First-principles data

We ran harmonic transition-state theory on rev-vdW-DF2 on CH2NH(ads) → CHNH(ads) + H(ads) on the Mo(111) surface (remark: this method missed its lab check on barriers) and found that its log10(k1/s⁻¹), forward step, T = 200 °C is 8.5, its log10(k1/s⁻¹), forward step, T = 300 °C is 9.3, its log10(k1/s⁻¹), forward step, T = 400 °C is 9.9, its log10 of the reverse rate coefficient in s⁻¹ per surface site at 300 °C, for unit coverages of the reacting species is 6.9 and its log10 of the reactive sticking probability at 300 °C is 0.0.
When the elementary step OSiO* → SiO* + O* on the Si-terminated (011) surface of PtSi (axes b < a < c) is calculated with optB88-vdW//rev-vdW-DF2 (remark: the same calculation in rev-vdW-DF2 missed its lab check), the ETS − EIS, with the adsorbed reactant as initial state is 1.67 eV.
We ran r2SCAN+rVV10//rev-vdW-DF2 on the dissociation step O2(ad) → 2 O(ad) on tetragonal MoSi2(112) with Si termination and 7.3 × 10¹⁴ preadsorbed O atoms per cm² (A = 1.24 nm²) (remark: the same calculation in rev-vdW-DF2 missed its lab check on clean surfaces' barriers; the layer has a lower arrangement that the search missed; the surface itself rearranges; counts from the reactant's rearranged layer; the top may be too high, as its layer is in a higher form than the reactant's; may include a further rebuilding of the surface; any barrier to entering the layer is left out) and found that its transition-state energy referenced to the vapour-phase reactant is -3.12 eV.
When an O atom (bonded to 2 In and 2 Zn; 2.76 Å from the defect) at an O vacancy holding one H (charge +1; as H on metal; the missing O was bonded to 1 In and 3 Zn; nearest metals Zn at 1.9 Å, In at 1.9 Å, Zn at 2.1 Å, Zn at 2.6 Å and Zn at 3.3 Å) in amorphous In-Zn mixed oxide with a molar In-to-Zn ratio of 1:1 is calculated with HSE06 on r2SCAN geometries (remark: such values missed their lab check; a learned potential made the glass), the ¹⁷O quadrupolar coupling constant C_Q is 3.69 MHz.
When an O atom (bonded to 4 In; 3.74 Å from the defect) at interstitial H (charge +1; as a hydroxyl; nearest metals In at 2.9 Å, In at 2.9 Å, In at 2.9 Å, In at 3.1 Å and In at 3.1 Å) in non-crystalline In2O3 is calculated with LAK on r2SCAN geometries (remark: such values missed their lab check; a learned potential made the glass), the ¹⁷O quadrupolar coupling constant C_Q is 2.40 MHz.
When the ligand transfer F* + Si(CH3)4 → CH3* + SiF(CH3)3, which hands CH3 to the added Hf atom (originally bonded to 6 F) on HfF4(100) with a single extra HfF4 formula unit (cell area 1.52 nm²) is calculated with r2SCAN+rVV10, the d(C–Hf) of the new bond in the product is 2.16 angstrom.
When F substituting for one Al atom at a depth of 2.1 Å in Al/Ru-terminated RuAl(110) is calculated with r2SCAN+rVV10 on rescaled rev-vdW-DF2 geometries (remark: the same calculation in rev-vdW-DF2 missed its lab check on pure metals; the slab may have a lower magnetic state), the F-for-Al substitutional energy with μ(F) = E(HF, gas) − ½E(H2, gas) and μ(Al) = E(solid Al) per atom is 5.72 eV and the segregation energy ΔE_seg referenced to a like site 4.2 Å beneath the surface (negative values favour this site) is -0.19 eV.
When gaseous P(SH) (name: (sulfanyl)phosphorus) is calculated with ωB97M-V without VV10//ωB97X-D3(BJ) (remark: not checked against measurements; a ground state's spin is unsure), the isotropic static electronic polarizability is 7.36 Å^3.
We ran ωB97M-V//ωB97X-D3(BJ) on the gas-phase dissociation SiMe3(nBu) → SiMe2(nBu) + CH3 (remark: not checked against measurements) and found that its bond cleavage energy at 0 K is 4.04 eV.
We ran rev-vdW-DF2//r2SCAN+rVV10 on the reaction [C6H6N]* + HfCl4 → Cl* + [C6H6N]HfCl3 at a full inhibitor layer of aniline (bound by aniline + OH* → C6H6N* + H2O; 4.3 per nm²), less one molecule per cell, on a-InGaZnO4 slab with 6.9 surface OH per nm² (supercell area of 1.16 nm²) (remark: not checked against measurements; one patch of a glass that a learned potential made; the separated products may be too high; the slab has a lower form) and found that its E(separated products) − E(separated reactants) is 0.47 eV.
When the initial uptake of Mo(CO)6 after the inhibitor CF3COOH (100 Pa; a layer with a one-molecule gap in each cell wherever it stays) on Mo(110) (bare) against a-Si3N4 terminated by NH2 at 4.3 per nm² and NH at 4.3 per nm² (p_precursor = 10 Pa) is calculated with transition-state theory on optB88-vdW//r2SCAN+rVV10 (no better than guessing on published processes) (remark: r2SCAN+rVV10 missed its lab check on sticking probabilities; first steps on ideal surfaces, not a film's selectivity; one patch of a glass that a learned potential made; the slab has a lower form; this approach missed its lab check on selectivity; uptake on Mo(110) is rough; uptake on Si3N4 may be too high), the log10 of the ratio of the uptake rate on Mo(110) to that on Si3N4 at 150 °C is 2.6, the log10 of the ratio of the uptake rate on Mo(110) to that on Si3N4 at 250 °C is 2.4 and the log10 of the ratio of the uptake rate on Mo(110) to that on Si3N4 at 350 °C is 2.0.
We ran ωB97M-V/SMD//B3LYP-D4 with 12 explicit outer waters plus a DLPNO-CCSD(T) correction found without them on the aqueous equilibrium [Ga(H2O)6]³⁺ + C2H7NO ⇌ [Ga(C2H7NO)(H2O)4]³⁺ + 2 H2O (ligand, in any protonation state: ethanolamine) (remark: the same calculation in ωB97M-V/SMD missed its lab check; the method's mean absolute error on like measurements is 2.3 log units) and found that its log10 of the stability constant at 25 °C is 8.8.